First-principles data

Crystal, Symmetry, System, Method, Result, measured
copper metasilicate, "Imm2, no. 44", -, DFT (PBEsol), density of electronic states g(E) within roughly 0.2 eV on either side of the Fermi level 0.430 states/eV per atom; electron spin polarization in an energy window around E_F -47.79 %; max. atomic spin moment m_s 0.512 μB, -
Cu2SnHfO4, "Cm, no. 8", -, revTPSS, density of electronic states g(E) within roughly 0.2 eV on either side of the Fermi level 0.217 states/eV per atom, -
In5N2As3, "R3m, no. 160", "ε_[0001] = +1.6%, uniaxial", DFT (LDA), density of electronic states g(E) within roughly 0.2 eV on either side of the Fermi level 0.162 states/eV per atom, -
hcp Ag, P63/mmc, -, DFT (r2SCAN), density of electronic states g(E) within roughly 0.2 eV on either side of the Fermi level 0.277 states/eV per atom; average Fermi velocity 13.75 10⁵ m/s, -
WC-type molybdenum phosphide, -, -1% (0001) biaxial strain, DFT (r2SCAN), density of electronic states g(E) within roughly 0.2 eV on either side of the Fermi level 0.342 states/eV per atom; average Fermi velocity 6.859 10⁵ m/s, -
niobium mononitride, "P6_3mc, no. 186", -, TPSS, density of electronic states g(E) within roughly 0.2 eV on either side of the Fermi level 0.277 states/eV per atom; average Fermi velocity 3.323 10⁵ m/s, -
SnGe5, Imm2, +2.4% biaxial strain in the (100) plane, DFT (PBEsol), density of electronic states g(E) within roughly 0.2 eV on either side of the Fermi level 0.060 states/eV per atom; ΔE vs. the undeformed cell 11.21 meV per atom; mean in-plane stress (negative in compression) 2.998 GPa, -
TaMoCo4Ni2, "Amm2, no. 38", -, DFT (PBE), density of electronic states g(E) within roughly 0.2 eV on either side of the Fermi level 0.802 states/eV per atom; electron spin polarization in an energy window around E_F -37.22 %; max. atomic spin moment m_s 0.232 μB, -
Bi2Pd, "I4/mmm, no. 139", -2.4% (001) biaxial strain, DFT (LDA), density of electronic states g(E) within roughly 0.2 eV on either side of the Fermi level 0.401 states/eV per atom; average Fermi velocity 9.047 10⁵ m/s; ΔE vs. the undeformed cell 10.67 meV per atom; mean in-plane stress (negative in compression) -2.887 GPa, -
Ge9C, R3m, -, GFN1-xTB (tight binding), density of electronic states g(E) within roughly 0.2 eV on either side of the Fermi level 0.117 states/eV per atom, -
HfVN2, P-6m2, -, DFT (PBEsol), density of electronic states g(E) within roughly 0.2 eV on either side of the Fermi level 0.462 states/eV per atom; average Fermi velocity 3.187 10⁵ m/s, -
Fe, Fd-3m, -, PBE+rVV10L, density of electronic states g(E) within roughly 0.2 eV on either side of the Fermi level 0.994 states/eV per atom; electron spin polarization in an energy window around E_F -38.08 %; max. atomic spin moment m_s 2.897 μB, "Fe (γ (fcc)): ordered moment 0.7 μB (for Fe, precipitates in fcc copper, 1.5-4.6 K, neutron diffraction)"